| Formula | Symmetry | System | Method | Remark | Result | experiment |
|---|---|---|---|---|---|---|
| rock-salt NaF | Fm-3m | at 2 GPa | GW (G₀W₀@PBE) | - | calculated band gap 11.15 eV | NaF (NaCl structure, Fm-3m) at ambient pressure: band gap = 11.6 eV |
| P | - | two-dimensional (2D) nanosheet | MS2 | without LO-TO splitting | ω_max(Γ) 491 cm⁻¹ | - |